Computed values

Task: estimate the GGA-PBEsol result for FePdNi intermetallic in I4mm.
Answer: bulk modulus 206 GPa

Q: What does PBEsol+U give for ZnMgSi2Sb2As2 in C2?
A: The bulk modulus is 58 GPa.

Q: What does PET-OMat-S (machine-learned potential) give for SrMg3Hf2Zr2Sb8 in C2/m?
A: The bulk modulus is 56 GPa.

Q: What does GGA-PBEsol give for MgTiNi2Sb2 (magnesium titanium nickel antimonide) in I-42d?
A: The bulk modulus is 117 GPa.